First-principles data

formula & symmetry & system & functional & remark & result & expt. \\
\hline
Bi2SSe2 & R3m, rhombohedral & two-dimensional (2D) nanosheet, 3 layers & r2SCAN+D3(BJ) & - & cleavage energy 0.34 J/m² & - \\
TiNb2C2 & C2/c & (110) surface, 17.8 Å film & HSE06 & - & density of states within about 0.2 eV of the Fermi level 0.384 states/eV per atom & - \\
CsPbCl2Br(100) slab & P4/mbm, tetragonal & 7.7 Å film & HSE06 & - & ionization potential 6.51 eV & - \\
Ti4TaAl5 & P4/mmm & - & HISS & - & calculated band gap 0.00 eV & - \\
ordered Mg0.5Cd0.5Se & P-4m2, tetragonal & - & WC & - & hole mass (harmonic mean over directions) 0.317 m_e & - \\
cubic gadolinium oxide & - & Zr_Gd center (site 1 of 2), 1 in 16 & PBEsol & - & calculated widest gap near the Fermi level 2.763 eV; calculated gap between filled and empty levels 0.000 eV & undoped Gd2O3 (bixbyite, Ia-3): band gap = 5.3 eV \\
Au3Ag8 & C2/m, monoclinic & - & HSE06 & - & calculated band gap 0.00 eV & - \\
GaAlPAs & P3m1 & (11-20) surface, 7.8 Å film & PBEsol & - & surface energy 0.73 J/m² & - \\
FeNi5(110) slab & P4/mmm, tetragonal & 3.5 Å film & r2SCAN & - & work function 4.85 eV & - \\
CsCaMnCl6 & C2 & (100) surface, 10.4 Å film & r2SCAN & - & electron affinity 6.24 eV & - \\
LaZnSn & P63/mmc & Zr substituting for La (site 1 of 2), 1 in 12 & PBEsol & - & substitution energy 1.71 eV & - \\
Zr2Ni2In & Cmmm, orthorhombic & - & r2SCAN & - & calculated band gap 0.00 eV & - \\
BaAuO2(11-20) slab & R-3m, rhombohedral & 10.4 Å film & SG4 & - & calculated band gap 0.00 eV & - \\
Ba5Sr2(11-20) slab & R-3m, rhombohedral & 10.2 Å film & r2SCAN & - & mean distance to the nearest neighbour 4.227 Å; distance between the film's outermost nuclei 6.997 Å; shortest distance between two atoms 4.150 Å & - \\
Co2NiB(110) slab & I-4, tetragonal & 11.8 Å film & r2SCAN & doubtful: the cells may differ in a second way, such as a distortion that only some of them made, so their differences needn't come from the stated change & work function 4.88 eV & - \\
spinel nickel germanate & - & Cl_O center, 1 in 32 & MS-B86bl & - & net spin moment of the cell 31 μB; largest spin moment on one atom 1.653 μB & - \\
ZrTa8Nb2 & C2/m & (001) surface, 7.1 Å film & r2SCAN & - & density of states within about 0.2 eV of the Fermi level 1.073 states/eV per atom & - \\
LaSeF & P63/mmc & (11-20) surface, 6.3 Å film & HSE06 & - & electron affinity 2.33 eV & - \\
K2Ag2GeSe4(010) slab & Fddd, orthorhombic & 13.7 Å film & SG4 & - & ionization potential 4.94 eV & - \\
ordered Mg0.5Hg0.5Se(010) slab & Cm, monoclinic & 10.7 Å film & HSE03 & - & calculated smallest direct gap 1.980 eV & - \\
LuZn2(110) slab & Imma, orthorhombic & 3.7 Å film & PBEsol & - & surface energy 1.57 J/m² & - \\
Fe2MnSnN & P4/mmm, tetragonal & - & HSE06 & doubtful: the result may owe much to the strain of another method's geometry & largest spin moment on one atom 3.389 μB & - \\
Rb2InBiI6 & Fm-3m, cubic & - & PBEsol & - & mean electron mass 0.10 electron masses & - \\
NiAl2 & - & film with its surfaces parallel to the (100) planes, about 8 Å thick ({100} on the underlying tetragonal axes), with Ga for the outermost Al & optB88-vdW & doubtful & density of states within about 0.2 eV of the Fermi level 0.366 states/eV per atom & - \\
hexagonal gallium(III) sulfide & P61, hexagonal & As_S center (site 1 of 3), 1 in 18 & HSE06 & - & substitution energy 1.96 eV & - \\
CaNi4Si6 & I-42m & (001) surface, 8.4 Å film & PBEsol & doubtful & density of states within about 0.2 eV of the Fermi level 0.444 states/eV per atom & - \\
Cu2CdSiS4(100) slab & I-42m, tetragonal & 8.1 Å film & PBEsol & - & calculated smallest direct gap 0.760 eV & bulk Cu2CdSiS4 (orthorhombic, Pmn21): band gap = 2.45 eV \\
Pd5Zn4Al & P4/mmm & (110) surface, 6.6 Å film & HSE12s & - & calculated band gap 0.00 eV & - \\
Zr5RuFe4 & P4/mmm, tetragonal & - & PBEsol & - & lattice constant a 3.154 Å; lattice constant c 15.71 Å; density 8.291 g/cm³; mean distance to the nearest neighbour 2.722 Å; shortest distance between two atoms 2.715 Å & - \\
ordered NbSnS3.5Se0.5 & P3m1, trigonal & Ga_Nb center (next to 3 S and 3 Se), 1 in 6 & rVV10 & - & density of states within about 0.4 eV of the Fermi level 0.305 states/eV per atom & - \\
LaMnGe & P4/nmm, tetragonal & neutral V_Ge center, 24-atom cell & HSEsol & doubtful: the result may owe much to the strain of another method's geometry & density of states within about 0.4 eV of the Fermi level 0.452 states/eV per atom; spin polarisation near the Fermi level -50.58 % & - \\
ordered In0.5Ga0.5N & R3m, rhombohedral & C_N center (next to 1 Ga and 3 In), 1 in 14 & PBEsol & - & substitution energy 3.49 eV & - \\